DFT results

Pca2_1 HfO2:(Y,Ti) with 6.25% Y and 3.12% Ti on the cation sublattice and 1.56% charge-compensating V_O on the O sublattice, 0 GPa, one Hf29Y2TiO63 quasirandom supercell, spatially uniform +P to −P switching, cross-plane oxygen motion through Pbcm by r²SCAN+rVV10 (remark: this method missed its lab check; real films switch at far lower fields) → intrinsic coercive field from the path's steepest slope (forward) 16.9 MV/cm, intrinsic coercive field from the path's steepest slope (backward) 18.2 MV/cm
Ni substitution for Si at the (111) TB in MnP-type NiSi, substituting on the most compressed Si site, one antisite atom per 1.14 nm² by r²SCAN (remark: not checked against measurements) → segregation energy from a substitutional site in bulk NiSi (negative if bound) 0.29 eV
romarchite (SnO), silver at the tin position, Δμi = 0 for all elements, relative to the elemental phases by r²SCAN+rVV10 with HSE06 band edges (remark: an unsure finite-size correction; not converged with the cell's size; not checked against measurements) → formation energy with Fermi level in mid gap 1.55 eV, most stable charge with Fermi level in mid gap -1 e
the reaction SiHCl2* → SiCl2* + H* on Si/Ti-terminated C54-TiSi2(131) (axes a < b < c) by harmonic transition-state theory on optB88-vdW//rev-vdW-DF2 (remark: the same calculation in rev-vdW-DF2 missed its lab check on barriers; the barrier may be too low, as DFT didn't follow the whole path) → log10 of the forward rate constant in s⁻¹ (200 °C) 6.0, log10 of the forward rate constant in s⁻¹ (300 °C) 7.3, log10 of the forward rate constant in s⁻¹ (400 °C) 8.2, log10 of the backward rate constant in s⁻¹ (300 °C, per site at unit coverages) 4.9
pristine W(110), C atom (in C4H10AlO; bonded to 3 H and C; one of 2 alike) of reacted AlMe2(OiPr) (split into C4H10AlO (on W) and CH3 (on W)), at a coverage of 0.88/nm² by r²SCAN+rVV10 (remark: other products may be lower) → shortest bond length C-H 1.09 Å, longest bond length C-H 1.10 Å, bond length C-C 1.51 Å, height above the adsorbate-free surface's top heavy atom 3.6 Å
undercoordinated Si atom with three Si neighbours near the interface of a HfO2/SiO2 stack on Si(001), 0.6 Å into the Si from interface 4, the lower (001) face of Si against SiO2, total charge 0, reaction: Si-H + H2O → Si-OH + H2 by HSE06 (remark: one path at one site in one model; an end point may not be fully relaxed; more than one step, with one saddle converged; not checked against measurements) → energy of the transition state relative to the neutral passivated site alone and H2O in the gas 2.08 eV
AlH(iPr-amd) adsorbed on Al/Ni-terminated NiAl(110), iPr-amd: N,N'-diisopropylacetamidinate by rev-vdW-DF2 → longest C-N bond length within the adsorbate 1.46 Å, Al-H bond length within the adsorbate 1.88 Å
amorphous In-Ga oxide (In:Ga = 3:1), O atom (bonded to 3 In; 2.83 Å from the defect) at an O vacancy holding one H (charge +1; as H on metal; the missing O was bonded to 3 In and 1 Ga; nearest metals Ga at 1.7 Å, In at 2.2 Å, In at 2.5 Å, Ga at 3.3 Å and In at 3.4 Å) by HSE06 on r²SCAN geometries (remark: such values missed their lab check; a learned potential made the glass) → quadrupole coupling C_Q of ¹⁷O 6.17 MHz
pristine Cu(100), ordered monolayer of the phosphonic acid C18H39O3P (R-PO(OH)2 → RPO3H* + ½ H2, R = octadecyl), 3.94 molecules/nm², 1 per cell by r²SCAN+rVV10 on rev-vdW-DF2 geometries (remark: this kind of calculation missed its lab check; such changes were mostly too negative) → change in work function on coating -1.47 eV
O at the asymmetric 33.6° grain boundary (-2 -13 5)/(-3 -3 2) (Σ33) in bcc Mo, lowest-energy configuration found, 1.43 solute atoms/nm² by GGA-PBEsol (remark: not checked against measurements) → segregation energy from its most stable site in bulk Mo (negative if bound) (mean per solute atom) -2.61 eV
short-circuited Pt/PbTiO3/Pt heterostructure (tetragonal P4mm film, all layers (001)-oriented), 16 cation planes thick, ending in TiO2 below and PbO above, fcc Pt strained to fit the film, abrupt single-domain model, polarized away from the top interface by RPBE on r²SCAN+rVV10 geometries (remark: not checked against measurements; a band edge is near the Fermi level in r2SCAN+rVV10, so carriers may spill into the film) → out-of-plane electric field in the film (negative if it opposes the polarization) -3.4 MV/cm
wurtzite AlN with Hf on 2.08% of the cation sites and C on 2.08% of the anion sites, zero stress, one Al47HfCN47 special quasirandom structure (SQS), single-domain by GGA-PBEsol (remark: not checked against measurements) → elastic constant C11 371 GPa, elastic constant C12 140 GPa, elastic constant C13 108 GPa, elastic constant C33 339 GPa, elastic constant C44 111 GPa
initially bare AlN(10-10) after substitution of 2.2 N per nm², each by 3 Cl, reaction N(surface) + 3/2 Cl2(g) → 3 Cl(surface) + 1/2 N2(g), 0.93 nm² surface cell by r²SCAN+rVV10 (remark: not checked against measurements) → mean reaction energy (from zero up to this coverage) -7.03 eV
the reaction CH3N* → CH3* + N* on Ru(0001) by harmonic transition-state theory on r²SCAN+rVV10//rev-vdW-DF2 (remark: the same calculation in rev-vdW-DF2 missed its lab check on barriers) → log10 of the forward rate constant in s⁻¹ (200 °C) -1.9, log10 of the forward rate constant in s⁻¹ (300 °C) 0.8, log10 of the forward rate constant in s⁻¹ (400 °C) 2.7, log10 of the backward rate constant in s⁻¹ (300 °C, per site at unit coverages) -3.7
otherwise hydrogen-covered Si0.75Ge0.25(001)-(2×1) surface, reaction Si2H6(g) → SiH3* + SiH3* (dissociative adsorption) at the two atoms of one dimer (bare Si and bare Si), 2.41 nm² surface cell by r²SCAN+rVV10 (remark: not checked against measurements; one random arrangement of the alloy) → adsorption energy before reaction (negative if bound) -0.44 eV, reaction energy (from the separated reactants to the product) -2.67 eV
low-density amorphous InGaZnO4 (5.53 g/cm³), 9 non-hydroxyl O atoms (those within 4 Å of the defect) at interstitial H (charge -1; as a hydroxyl; nearest metals In at 2.6 Å, In at 2.7 Å, In at 2.9 Å, Ga at 3.1 Å and In at 3.3 Å) by r²SCAN (remark: not checked against measurements; a learned potential made the glass; metals trap two of the electrons, and in HSE06 such forms are almost never as stable as charge +1; without the cell's charged background, about 0.2 eV higher per unit of positive charge) → mean initial-state O 1s binding-energy shift (relative to the same atoms without the defect) -0.06 eV
porous organosilicate glass (SiCOH) with two methyl groups to three Si (modelled as Si27C18O45H54), reaction Si-O + H2O → Si-OH + H-O of one molecule with one Si-O bond, at one 1.63 Å bond picked as typical, with the attacked Si bonded to 3 O and 1 C, and the leaving O to 2 Si at an angle of 133° to the bond, in the product by r²SCAN+rVV10 (remark: the glass is a bond-switching model) → Bader charge of the attacked Si 3.14 e, Bader charge of the leaving O -1.48 e, Bader charge of the molecule's O -1.47 e, Bader charge of the transferred H 0.67 e
the first transition state in the aqueous cleavage of the Si-Si bond of SiH2(OH)-SiH3 (a cluster model of silicon) by HF, 3 further explicit waters, etchant at 1 mol/L, associative path; at this point: Si-F forms and 2 H transfers by B3LYP-D4/C-PCM → Si-Si distance (bond to the leaving group) 2.356 Å, magnitude of the imaginary frequency 572 cm-1, Si-F distance (forming bond) 1.968 Å, angle between the forming bond and the bond to the leaving group 83 degrees
the reaction AlF2* → AlF* + F* on Al-terminated RuAl(100) by optB88-vdW//rev-vdW-DF2 (remark: this method puts whole depositions too far uphill) → reaction energy (each species adsorbed separately) 0.40 eV
the aqueous cleavage of the Si-O bond of Si(OH)2-O in the ring Si(OH)2O(Si(OH)2O)2 (a cluster model of strained SiO2) by F⁻, 3 further explicit waters, etchant at 1 mol/L, associative path by B3LYP-D4/C-PCM (remark: this method missed its lab check) → Gibbs energy rise at 25 °C (between the two points that set ωB97M-V's barrier) 63.4 kJ/mol
amorphous indium zinc oxide with an atomic In:Zn ratio of 2:1, In atom (neighbours O at 2.03, 2.05, 2.09, 2.18 and 2.30 Å; nearest metal In at 3.13 Å; 3.71 Å from the defect) at an O vacancy (charge +1; the missing O was bonded to 1 In and 2 Zn; nearest metals Zn at 1.8 Å, In at 2.1 Å, Zn at 2.5 Å, In at 3.5 Å and In at 3.5 Å) by r²SCAN (remark: not checked against measurements; a learned potential made the glass; this method's Ga and In couplings were 30 to 70% too small in two measured radicals; the isotropic part lacks core polarization; this form is never the stable one in HSE06) → isotropic ¹¹⁵In hyperfine coupling -29.6 MHz, principal ¹¹⁵In hyperfine value (smallest in size) -28.8 MHz, principal ¹¹⁵In hyperfine value (middle in size) -29.0 MHz, principal ¹¹⁵In hyperfine value (largest in size) -30.9 MHz
hydrogen-passivated silicon (001) surface with 2×1 periodicity, reaction H* + H* → H2(g) (recombinative desorption) at the two atoms of one dimer (Si-H and Ge-H), 2.36 nm² surface cell by transition-state theory on ωB97M-V//r²SCAN+rVV10 (remark: r2SCAN+rVV10 missed its lab check on barriers; a higher saddle may lie on the way; other bonds change too; the surface rearranged as it relaxed) → log10 of the rate constant of crossing the barrier in s⁻¹ (400 °C) -5.0, log10 of the rate constant of crossing the barrier in s⁻¹ (600 °C) -0.8, log10 of the rate constant of crossing the barrier in s⁻¹ (800 °C) 1.9, log10 of the rate constant of crossing the barrier in s⁻¹ (1000 °C) 3.7
monolayer NbOCl2 in the NbOI2 structure, in a form with no polar shift, on its own relaxed lattice by r²SCAN+rVV10 (remark: not checked against measurements) → energy relative to the polar form 18.33 meV per 8-atom cell
intermetallic Ca5Ir (Pnma, No. 62), r²SCAN meta-GGA geometry, axes labelled b, a, c from longest to shortest by HSE06 + Boltzmann transport with a constant mean free path (remark: not checked against measurements) → transverse orbital magnetoresistance Δρ/ρ (averaged over three axes, with field times mean free path at 100 T nm) 7.6 %, transverse orbital magnetoresistance Δρ/ρ (averaged over three axes, with field times mean free path at 1000 T nm) 110 %, longitudinal orbital magnetoresistance Δρ/ρ (averaged over three axes, with field times mean free path at 100 T nm) 5.0 %, longitudinal orbital magnetoresistance Δρ/ρ (averaged over three axes, with field times mean free path at 1000 T nm) 54 %